DFT results

formula	symmetry	functional	volume [Å³/atom]
Ni3Cd	#139	SevenNet-l3i5 (machine-learned potential)	13.0
CePt2Al3	#191	SevenNet-0 (machine-learned potential)	18.2